When an isolated system of one neutral helium atom and one neutral neon atom (lowest electronic state found, head-on collision, by centre-of-mass energy) is calculated with scalar-relativistic ωB97M-V (remark: the same calculation in r2SCAN missed its lab check on noble gases' repulsion below 80 eV), the distance of closest approach (at 1000 eV) is 0.139 Å and the distance of closest approach (at 3000 eV) is 0.0653 Å.
We ran ωB97M-V//ωB97X-D3(BJ) on the capture of a free electron by vapor-phase RuF(NH₂) with dissociation to RuF⁻ + NH₂ (remark: not checked against measurements) and found that its thermochemical threshold energy at 0 K is 2.07 eV.
When the gas-phase abstraction Ir(EtCp)(cod) + H → Ir(cyclo[C(CHCH3)CHCHCHCH])(cod) + H2 (cod: 1,5-cyclooctadiene) is calculated with PBE0-D3(BJ)//ωB97X-D3(BJ) (remark: the same calculation in ωB97M-V missed its lab check on transition metals' reaction enthalpies), the reaction enthalpy at 298 K is -58.1 kJ/mol.
We ran HSE06 on r2SCAN geometries on an O atom (bonded to 2 In and 1 Ga at 1.87 to 2.17 Å) in non-crystalline In–Ga–Zn oxide with [In]:[Ga]:[Zn] = 3:1:2 (defect-free, quenched sample 4) (remark: such values missed their lab check; a learned potential made the glass) and found that its quadrupole coupling C_Q of ¹⁷O is 5.82 MHz.
When lithium monoboride (LiB) (P6₃/mmc) (r2SCAN structure) is calculated with PBEsol + Boltzmann transport with a constant mean free path (remark: not checked against measurements; the lattice has imaginary phonons at 295 K in one or more functionals), the transverse orbital magnetoresistance Δρ/ρ (averaged over three axes, with field times mean free path at 100 T nm) is 1.5 %, the transverse orbital magnetoresistance Δρ/ρ (averaged over three axes, with field times mean free path at 1000 T nm) is 41 %, the longitudinal orbital magnetoresistance Δρ/ρ (averaged over three axes, with field times mean free path at 100 T nm) is 0.81 % and the longitudinal orbital magnetoresistance Δρ/ρ (averaged over three axes, with field times mean free path at 1000 T nm) is 14 %.
When the reaction Mo(PhEt)2* → Mo(cyclo[C(CHCH3)CHCHCHCHCH])(PhEt)* + H* on Mo(110) precovered with 4.6 O per nm² (1.75 nm² cell, PhEt: ethylbenzene) is calculated with harmonic transition-state theory on optB88-vdW//rev-vdW-DF2 (remark: the same calculation in rev-vdW-DF2 missed its lab check on clean surfaces' barriers; any barrier to entering the layer is left out; may be too fast, as any rise to the separated fragments isn't counted), the log10 of the reaction probability per collision from the gas (300 °C, if the layer doesn't block it) is 0.0.
We ran r2SCAN+rVV10 on wurtzite-structure GaN with an overall cation-site Sc fraction of 50% and the dopants filling adjacent cation layers along c in turn (stress-free, Ga24Sc24N48 cell) and found that its effective coordination number of Sc is 4.0, its mean bond length of Sc is 2.058 Å, its effective coordination number of Ga is 4.0, its mean bond length of Ga is 1.990 Å, its effective coordination number of N is 4.0 and its mean bond length of N is 2.023 Å.
When Er on In's site in zinc-blende InAs (F-43m) (neutral) is calculated with PBEsol (partly with r2SCAN force constants) + T-matrix and Boltzmann transport (remark: the same calculation in r2SCAN missed its lab check; the host's gap nearly or wholly closes in this functional), the threshold defect concentration (lowering the lattice thermal conductivity at 300 K by 10%) is 6e+18 cm⁻³ and the threshold defect concentration (lowering the lattice thermal conductivity at 300 K by 50%) is 1.3e+20 cm⁻³.
When amorphous HfSiO₄ with one added Al atom (charge +1, mean over cells) is calculated with DFT (r2SCAN) (remark: a learned potential made the glass), the Bader charge of Al (at the start of migration) is 2.58 e, the net spin moment (at the start of migration) is 0 μB, the distance from Al to its nearest atom (at the start of migration) is 1.76 Å and the strain energy of the glass (at the start of migration) is 9.90 eV.
We ran optB88-vdW//rev-vdW-DF2 on an adlayer of NH2 on Rh(211) (1.07 nm² cell) (remark: the surface itself rearranges; lies above a mixture of thinner and denser layers in rev-vdW-DF2) and found that its mean formation energy per adsorbate (13.1 per nm², against NH3(g) and H2(g)) is 0.01 eV.
We ran ωB97M-V/C-PCM//B3LYP-D4 with no outer waters on the ligand exchange reaction [Ru(NH₃)(H₂O)₅]²⁺ + NH₃ → [Ru(NH₃)₂(H₂O)₄]²⁺ + H₂O in water (remark: the same calculation in ωB97M-V/SMD missed its lab check) and found that its log10 of the binding constant at 25 °C is 8.7.
We ran B2GP-PLYP-D3(BJ)//ωB97X-D3(BJ) on the gas-phase dissociative electron attachment e⁻ + HfCl3(acac) → HfCl2(acac) + Cl⁻ (acac: acetylacetonato) (remark: not checked against measurements) and found that its thermochemical threshold energy at 0 K is 0.90 eV.
When an O atom (bonded to 2 In and 1 Ga; to 3 In and 1 Ga without the defect; 2.55 Å from the defect) at an O vacancy holding two H (charge +2; as one H on metal and a hydroxyl; the missing O was bonded to 2 In and 1 Ga; nearest metals Ga at 1.8 Å, In at 2.4 Å, Zn at 2.9 Å, In at 3.0 Å and In at 3.7 Å) in a-InGaZnO₄ obtained at a quenching rate of 270 K ps⁻¹ is calculated with DFT (r2SCAN) (remark: such values missed their lab check; a learned potential made the glass), the quadrupole coupling C_Q of ¹⁷O is 4.24 MHz and the field-gradient asymmetry η is 0.44.
We ran ωB97M-V//ωB97X-D3(BJ) on gaseous Pt(PF3) (name: (trifluorophosphine)platinum) (remark: not checked against measurements) and found that its vertical electron affinity is 0.98 eV, its adiabatic electron affinity is 1.19 eV and its anion vertical detachment energy is 1.34 eV.
We ran ωB97M-V//ωB97X-D3(BJ) on gaseous SiCl(OMe2) (name: chloro(dimethyl ether)silicon) (remark: not checked against measurements) and found that its adiabatic ionization energy is 5.70 eV.
We ran DFT (r2SCAN) on an O atom (bonded to 2 In, 1 Ga and 1 Zn; 2.27 Å from the defect) at interstitial H (charge +1; as a hydroxyl; nearest metals Ga at 2.3 Å, Zn at 2.4 Å, Ga at 2.5 Å, Ga at 2.9 Å and In at 3.3 Å) in amorphous In-Ga-Zn oxide (In:Ga:Zn = 2:1:2) (remark: not checked against measurements; a learned potential made the glass; includes a lasting rearrangement of the glass; without the cell's charged background, about 0.2 eV higher per unit of positive charge; with the core hole its sign may differ) and found that its initial-state O 1s binding-energy shift (relative to its element's mean in the defect-free film) is 0.29 eV and its initial-state O 1s binding-energy shift (relative to the same atom without the defect) is 0.04 eV.
We ran scalar-relativistic r2SCAN on an isolated system of one neutral oxygen atom and one neutral copper atom (lowest electronic state found) and found that its highest occupied orbital energy (1.5 Å apart) is -5.73 eV.
We ran DFT (r2SCAN) on an O atom (bonded to 2 Ga and 1 Zn; 2.84 Å from the defect) at an O vacancy (charge +2; the missing O was bonded to 3 Ga; nearest metals Ga at 2.2 Å, Ga at 2.2 Å, Ga at 2.8 Å, Ga at 3.3 Å and Zn at 3.4 Å) in amorphous ternary oxide containing gallium and zinc in a mole ratio of 2 to 1 (remark: such values missed their lab check; a learned potential made the glass; includes a lasting rearrangement of the glass) and found that its quadrupole coupling C_Q of ¹⁷O is 5.67 MHz and its field-gradient asymmetry η is 0.89.
When a wurtzite-type Al₀.₇₅Y₀.₂₅N(0001) capacitor with Nb-terminated NbN(111) electrodes at zero bias (8 cation planes thick, ordered alloy with zigzag chains of the rarer cation, rock-salt NbN strained to fit the film, abrupt single-domain model, at the interface that the polarization points toward) is calculated with r2SCAN+rVV10 (remark: not checked against measurements; the electrode is strained by up to 7.4%; an electrode reconstructed), the areal density of contacts from the film's Al to the electrode's N is 2.7 per nm², the shortest length of contacts from the film's Al to the electrode's N is 1.86 Å, the mean length of contacts from the film's Al to the electrode's N is 1.86 Å, the areal density of contacts from the film's N to the electrode's Nb is 2.7 per nm², the shortest length of contacts from the film's N to the electrode's Nb is 2.43 Å and the mean length of contacts from the film's N to the electrode's Nb is 2.43 Å.
When a pair made of interstitial hydrogen and a fluorine substitutional on oxygen in low quartz (silicon dioxide) (charge +1, spin 1/2, about C1 symmetry, nucleus: F with 2 Si at 1.73 to 1.79 Å, part of the defect, 3.77 Å from the atom with the most spin) is calculated with PBEsol on HSE06 geometries (remark: this charge is never the stable one; in a test radical the isotropic part was over 25% off the all-electron value), the isotropic ¹⁹F hyperfine coupling a is 9.40 MHz and the axial ¹⁹F hyperfine coupling b (A∥ = a + 2b) is 1.54 MHz.
When Pd on Si's site in diamond cubic Si (Fd-3m) (charge +1, spin 1/2, about C3v symmetry, nucleus: Pd with 4 Si at 2.38 to 2.40 Å, part of the defect, 2.4 Å from the atom with the most spin) is calculated with PBEsol on HSE06 geometries (remark: transition-metal guests' couplings missed their lab check; the orbital term is left out, and may be large), the isotropic ¹⁰⁵Pd hyperfine coupling a is -4.14 MHz and the axial ¹⁰⁵Pd hyperfine coupling b (A∥ = a + 2b) is -18.5 MHz.
We ran r2SCAN+rVV10 on the reaction AlCl3 → AlCl2* + Cl* at a full inhibitor layer of (dimethylamino)trimethylsilane (bound by SiMe3(NMe2) → SiC5H14N* + ½ H2; 1.9 per nm²) on clean Ru(0001) (1.57 nm² cell) (remark: the inhibitors move aside, over an unknown barrier) and found that its reacting Al-Cl distance at the transition state is 2.63 Å, its reacting Al-Ru distance at the transition state is 2.95 Å and its reacting Cl-Ru distance at the transition state is 2.50 Å.
We ran r2SCAN molecular dynamics on one impact of a neutral 25 eV Ar atom on Si₀.₅Ge₀.₅(100)-(2×1):Cl surface with one Cl bonded to each dimer atom (incident along the normal, aimed at a point 0.1 Å from the middle of the widest gap between the top atoms, on a line that passes 1.85 Å from Ge 1.2 Å below the top and 0.23 Å from Ge 2.5 Å below the top, slab at 0 K, at the moment of the greatest force on the projectile) (remark: one trajectory, not a mean) and found that its force on the projectile is 37.2 eV/Å, its distance from the projectile to the nearest Ge atom is 1.60 Å, its depth of the projectile (below the host's highest atom, negative above it) is 1.09 Å and its kinetic energy of the projectile is 3.41 eV.
When gaseous ZrF4 (10 Pa in 100 Pa of N2) is calculated with PBE0-D3(BJ) (remark: not checked against measurements), the log10 of the equilibrium fraction of formula units that are monomers (100 °C) is -0.3, the log10 of the equilibrium fraction of formula units that are monomers (200 °C) is 0.0, the log10 of the equilibrium fraction of formula units that are monomers (300 °C) is 0.0 and the log10 of the equilibrium fraction of formula units that are monomers (400 °C) is 0.0.